Computed values

crystal  symmetry  method  result
Ag5Se  Cmmm, No. 65  r2SCAN  mean Bader atomic volume of silver 17.4 Å³; mean Bader atomic volume of selenium 21.6 Å³
GaS2Te3Y6  C2/m, No. 12  r²SCAN+rVV10  mean Bader atomic volume of yttrium 16.6 Å³; mean Bader atomic volume of gallium 34.4 Å³; mean Bader atomic volume of tellurium 39.2 Å³; mean Bader atomic volume of sulfur 28.7 Å³
Cs2F12KMn3  C2/c, No. 15  r²SCAN+U  mean Bader atomic volume of cesium 36.7 Å³; mean Bader atomic volume of potassium 18.5 Å³; mean Bader atomic volume of manganese 7.7 Å³; mean Bader atomic volume of fluorine 15.3 Å³
C3Cr4Fe3Sc2  C2/c, No. 15  r2SCAN  mean Bader atomic volume of scandium 10.0 Å³; mean Bader atomic volume of chromium 10.2 Å³; mean Bader atomic volume of iron 16.0 Å³; mean Bader atomic volume of carbon 10.7 Å³
BaNb2O8Sn  C2/m, No. 12  r2SCAN  mean Bader atomic volume of barium 26.4 Å³; mean Bader atomic volume of tin 9.7 Å³; mean Bader atomic volume of niobium 11.9 Å³; mean Bader atomic volume of oxygen 18.0 Å³
BaZn4Zr  P6/mmm, No. 191  r2SCAN  mean Bader atomic volume of barium 30.9 Å³; mean Bader atomic volume of zirconium 15.9 Å³; mean Bader atomic volume of zinc 21.6 Å³
Au7Sb3  Immm  r2SCAN  mean Bader atomic volume of gold 22.1 Å³; mean Bader atomic volume of antimony 21.2 Å³
Au2Ba2P  C2/m, No. 12  r²SCAN+rVV10  mean Bader atomic volume of barium 27.3 Å³; mean Bader atomic volume of gold 31.7 Å³; mean Bader atomic volume of phosphorus 27.4 Å³